tetragonal ZnAs2 (space group I4122, #98) by DFT (r2SCAN) -> hydrostatic pressure coefficient of the energy gap 28.5 meV/GPa, computed bandgap volume deformation potential αV -1.53 eV, computed aV (lowest direct gap) -3.42 eV, inverse volume compressibility 53.6 GPa; vs observed: ZnAs2 (P21/c): bulk modulus = 56 GPa
VSb(PO4)2 (space group P21/m) by r2SCAN+U -> hydrostatic pressure coefficient of the energy gap -18.5 meV/GPa, computed bandgap volume deformation potential αV 0.94 eV, computed aV (lowest direct gap) 0.27 eV, logarithmic derivative of the magnetic moment with respect to volume 0.04, inverse volume compressibility 50.6 GPa
triclinic CuTaPS5 (space group P-1, #2) by r2SCAN+rVV10 -> hydrostatic pressure coefficient of the energy gap -77.6 meV/GPa, computed bandgap volume deformation potential αV 1.71 eV, computed aV (lowest direct gap) 1.70 eV, inverse volume compressibility 22.0 GPa
orthorhombic Cs2Li14Pb3O14 (space group Immm, #71) by DFT (r2SCAN) -> hydrostatic pressure coefficient of the energy gap 62.3 meV/GPa, computed bandgap volume deformation potential αV -4.95 eV, computed aV (lowest direct gap) -4.80 eV, inverse volume compressibility 79.5 GPa
Cs2Y2ZrSe6 (space group C2/m) by r2SCAN+rVV10 -> hydrostatic pressure coefficient of the energy gap -59.5 meV/GPa, computed bandgap volume deformation potential αV 2.01 eV, computed aV (lowest direct gap) 0.53 eV, inverse volume compressibility 33.8 GPa
Pb2GeF8 (space group C2/m) by DFT (r2SCAN) -> hydrostatic pressure coefficient of the energy gap -52.7 meV/GPa, computed bandgap volume deformation potential αV 2.88 eV, computed aV (lowest direct gap) 1.33 eV, inverse volume compressibility 54.6 GPa
monoclinic SrGeSe3 (space group C2/m, #12) by r2SCAN+rVV10 -> hydrostatic pressure coefficient of the energy gap -1.4 meV/GPa, computed bandgap volume deformation potential αV 0.05 eV, computed aV (lowest direct gap) 0.89 eV, inverse volume compressibility 33.0 GPa
monoclinic Sr2Cr2O7 (space group C2/m, #12) by r2SCAN+U -> hydrostatic pressure coefficient of the energy gap 4.1 meV/GPa, computed bandgap volume deformation potential αV -0.26 eV, computed aV (lowest direct gap) -0.31 eV, logarithmic derivative of the magnetic moment with respect to volume 0.32, inverse volume compressibility 63.1 GPa
cubic K2SnCl6 by r2SCAN+rVV10 -> hydrostatic pressure coefficient of the energy gap -77.3 meV/GPa, computed bandgap volume deformation potential αV 1.53 eV, computed aV (lowest direct gap) 1.53 eV, inverse volume compressibility 19.8 GPa; vs observed: bulk modulus = 14.3 GPa
triclinic C10H10ClCrNO3 (space group P-1, #2) by r2SCAN+rVV10 -> hydrostatic pressure coefficient of the energy gap -113 meV/GPa, computed bandgap volume deformation potential αV 1.33 eV, computed aV (lowest direct gap) 1.50 eV, inverse volume compressibility 11.8 GPa
monoclinic V3O5F (space group Pc, #7) by r2SCAN+U -> hydrostatic pressure coefficient of the energy gap -10.1 meV/GPa, computed bandgap volume deformation potential αV 2.09 eV, computed aV (lowest direct gap) 2.26 eV, logarithmic derivative of the magnetic moment with respect to volume 0.33, inverse volume compressibility 207 GPa
tetragonal TmOI (space group P4/nmm, #129) by r2SCAN+rVV10 (remark: 4f levels left out) -> hydrostatic pressure coefficient of the energy gap 3.4 meV/GPa, computed bandgap volume deformation potential αV -0.10 eV, computed aV (lowest direct gap) 2.12 eV, inverse volume compressibility 29.6 GPa
monoclinic SrInF5 (space group C2/c, #15) by DFT (r2SCAN) -> hydrostatic pressure coefficient of the energy gap 55.7 meV/GPa, computed bandgap volume deformation potential αV -5.23 eV, computed aV (lowest direct gap) -5.23 eV, inverse volume compressibility 93.9 GPa
tetragonal SrAgSeF (space group P4/nmm, #129) by DFT (r2SCAN) -> hydrostatic pressure coefficient of the energy gap 44.3 meV/GPa, computed bandgap volume deformation potential αV -2.58 eV, computed aV (lowest direct gap) -2.58 eV, inverse volume compressibility 58.2 GPa
C6H5Cl3Se (space group P-1) by r2SCAN+rVV10 -> hydrostatic pressure coefficient of the energy gap -115 meV/GPa, computed bandgap volume deformation potential αV 1.47 eV, computed aV (lowest direct gap) 1.40 eV, inverse volume compressibility 12.8 GPa
monoclinic V5O12 (space group C2, #5) by r2SCAN+U -> hydrostatic pressure coefficient of the energy gap -23.5 meV/GPa, computed bandgap volume deformation potential αV 1.10 eV, computed aV (lowest direct gap) 0.60 eV, logarithmic derivative of the magnetic moment with respect to volume 0.30, inverse volume compressibility 47.0 GPa
monoclinic Cs2Nb3O5Cl7 (space group C2/c, #15) by r2SCAN+rVV10 -> hydrostatic pressure coefficient of the energy gap 41.1 meV/GPa, computed bandgap volume deformation potential αV -1.19 eV, computed aV (lowest direct gap) -1.19 eV, inverse volume compressibility 28.9 GPa
tetragonal AgZn2AlS4 (space group I-42m, #121) by DFT (r2SCAN) -> hydrostatic pressure coefficient of the energy gap 55.5 meV/GPa, computed bandgap volume deformation potential αV -4.19 eV, computed aV (lowest direct gap) -4.19 eV, inverse volume compressibility 75.5 GPa
monoclinic Cu3(TeO3)2Br2 (space group C2/m, #12) by r2SCAN+rVV10 -> hydrostatic pressure coefficient of the energy gap 17.3 meV/GPa, computed bandgap volume deformation potential αV -0.40 eV, computed aV (lowest direct gap) -0.47 eV, logarithmic derivative of the magnetic moment with respect to volume 0.07, inverse volume compressibility 23.1 GPa
orthorhombic Rb2SOF4 (space group Cmcm, #63) by DFT (r2SCAN) -> hydrostatic pressure coefficient of the energy gap 35.0 meV/GPa, computed bandgap volume deformation potential αV -0.90 eV, computed aV (lowest direct gap) -0.83 eV, inverse volume compressibility 25.7 GPa
monoclinic LaNiTeO6 (space group C2, #5) by r2SCAN+U -> hydrostatic pressure coefficient of the energy gap 9.7 meV/GPa, computed bandgap volume deformation potential αV -1.36 eV, computed aV (lowest direct gap) -1.23 eV, logarithmic derivative of the magnetic moment with respect to volume 1.13, inverse volume compressibility 139 GPa
monoclinic BaInTaO5 (space group C2/c, #15) by DFT (r2SCAN) -> hydrostatic pressure coefficient of the energy gap 67.3 meV/GPa, computed bandgap volume deformation potential αV -5.64 eV, computed aV (lowest direct gap) -5.52 eV, inverse volume compressibility 83.8 GPa
Tb3Au3Sb4 (space group I-43d) by DFT (r2SCAN) (remark: 4f levels left out) -> hydrostatic pressure coefficient of the energy gap -2.4 meV/GPa, computed bandgap volume deformation potential αV 0.21 eV, computed aV (lowest direct gap) -1.33 eV, inverse volume compressibility 87.8 GPa
monoclinic Sr2VO3(PO4) (space group Cm, #8) by DFT (r2SCAN) -> hydrostatic pressure coefficient of the energy gap 23.8 meV/GPa, computed bandgap volume deformation potential αV -1.64 eV, computed aV (lowest direct gap) -1.57 eV, inverse volume compressibility 68.8 GPa